## single adsorbed Al atom on Al(111) surface-alloyed with Si to 25% of the top layer
DFT-PBEsol results
remark: not checked against measurements; the added element's arrangement is assumed
adatom migration barrier for hopping in the most favorable direction: 0.306 eV
surface exchange barrier: 0.532 eV

## interstitially incorporated Pb in amorphous InGaZnO4, in the +4 charge state, mean over the most stable site of each cell
DFT-r2SCAN results
remark: a learned potential made the glass
Pb Bader charge: 2.11 e
spin moment of the whole cell (N↑ − N↓): 0 μ_B

## reaction AlH2(Cp)* → AlH2* + (Cp)* on Al/Ir-terminated IrAl(110)
rev-vdW-DF2 results
remark: this method puts whole depositions too far uphill; a bond is so stretched that an adsorbate may be little more than its pieces
reaction energy with each species adsorbed separately: 0.25 eV

## Ti(OiPr)4 adsorbed on bare anatase TiO2(101), coverage 0.52 per nm², reacted: split into TiC9H21O3 (on O and Ti) and C3H7O (on Ti), 1 Ti-O bond opened
rev-vdW-DF2//r²SCAN+rVV10 results
remark: not checked against measurements; other products may be lower
reactive adsorption energy from the gas (negative if exothermic): -2.58 eV

## pristine p(2×2) Ge(100) with tilted dimers versus an amorphous SiO2 surface with a coverage of 4.1 OH per nm², initial uptake of B2H6 with no inhibitor, precursor partial pressure 10 Pa
transition-state theory on rev-vdW-DF2//r²SCAN+rVV10 (no better than guessing on published processes) results
remark: this method missed its lab check on sticking probabilities; first steps on ideal surfaces, not a film's selectivity; one patch of a glass that a learned potential made; the limits are for a further step that takes 1 s or no time; the slab has a lower form; this approach missed its lab check on selectivity
lower bound on log10 of the uptake rate on bare germanium relative to SiO2 at 400 °C: -1.1
lower bound on log10 of the uptake rate on bare germanium relative to SiO2 at 500 °C: -2.5
lower bound on log10 of the uptake rate on bare germanium relative to SiO2 at 600 °C: -3.6
upper limit of the log10 uptake rate ratio, bare Ge vs. SiO2, at 400 °C: 3.2
upper limit of the log10 uptake rate ratio, bare Ge vs. SiO2, at 500 °C: 2.9
upper limit of the log10 uptake rate ratio, bare Ge vs. SiO2, at 600 °C: 2.7

## amorphous In-Ga-Zn oxide (In:Ga:Zn = 1:1:2), Ga atom (bonded to 4 O at 1.82 to 1.88 Å), defect-free, quenched sample 2
DFT-r2SCAN results
remark: such values missed their lab check; a learned potential made the glass
⁷¹Ga quadrupole coupling C_Q (eQV_zz/h): 15.6 MHz
EFG tensor asymmetry: 0.41

## MeOH adsorbed on Si(100)-(2×1), with one H on each dimer atom, 0.85 intact molecules per nm²
r²SCAN+rVV10 results
slab deformation energy: 0.01 eV
adsorbate strain energy (distortion/interaction analysis): 0.00 eV
E_int between the deformed adsorbate and surface: -0.30 eV
change in nonlocal dispersion energy on adsorption: -0.16 eV
ΔZPE of adsorption: 0.02 eV
ω_max of the adsorbate (harmonic): 3784 cm⁻¹

## a-Si3N4 with 4.3 NH2/nm² and 4.3 NH/nm², bis(ethylcyclopentadienyl)ruthenium adsorbed on a full inhibitor layer of pivalic acid (bound by tBuCOOH + NH2* → C5H9O2* + NH3; 3.4 per nm²), less one molecule per cell,, 1.16 nm² supercell, gas pressure 10 Pa
transition-state theory on r²SCAN+rVV10 results
remark: not checked against measurements; one patch of a glass that a learned potential made; the slab has a lower form; with estimated vibrations
log10 θ_eq of the intact molecule at 250 °C, neglecting reactions: -7.1

## clean Co(0001), reaction Mo(MeCp)(CO)2(NO) → Mo(MeCp)(CO)2* + NO* (Mo(MeCp)(CO)2(NO) = dicarbonyl(methylcyclopentadienyl)(nitrosyl)molybdenum), 0.84 nm² supercell, gas pressure 10 Pa
transition-state theory on rev-vdW-DF2//r²SCAN+rVV10 results
remark: this method missed its lab check on sticking probabilities; a higher saddle may lie on the way; other bonds change too; with estimated vibrations
log k (base 10, k in s⁻¹) for the surface reaction from the adsorbed state at 250 °C: 10.1

## o-ZrO2:Ce (Pca2₁, 6.25% of cations) with the dopants filling successive neighbouring cation planes stacked along [010], fully relaxed Zr30Ce2O64 supercell
DFT-HSE06 results
average low-frequency dielectric constant at constant strain: 26.2
static dielectric tensor component ε_11 at fixed strain, with 1 along the long axis a: 21.8
ε_22^S (static): 27.9
κ along the polar axis c (static, fixed strain): 28.8

## gaseous Ir(acac)3, 10 Pa in 100 Pa of N2, acac: acetylacetonate
unimolecular rate theory on r²SCAN-D4//PBE0-D3(BJ) results
remark: the same calculation in ωB97M-V missed its lab check on main-group rates
log10 of an upper bound on the summed rates of all one-step unimolecular decomposition channels in s⁻¹ at 100 °C: -21.9
log10 of an upper bound on the summed rates of all one-step unimolecular decomposition channels in s⁻¹ at 200 °C: -12.6
log10 of an upper bound on the summed rates of all one-step unimolecular decomposition channels in s⁻¹ at 300 °C: -6.4
log10 of an upper bound on the summed rates of all one-step unimolecular decomposition channels in s⁻¹ at 400 °C: -2.2
T(k_tot,upper = 0.01 s⁻¹) for one-step unimolecular decomposition: 405 °C

## SiO2(101) (α-cristobalite, single SiOH: 4.9 nm⁻²), C atom (in C2H6AlO; bonded to 3 H and C) of the adsorbed product of the step O-AlEt2* + H2O → O-AlEt(OH)* + C2H6 (earlier: AlEt3 monomer binds at O-H and loses Et as C2H6), coverage = 0.61/nm2
PBEsol ΔSCF on r²SCAN+rVV10 geometries results
remark: not checked against measurements; the product may have lower forms
C 1s XPS chemical shift vs. C bonded to 3 H and one C in gaseous triethylaluminium: -0.56 eV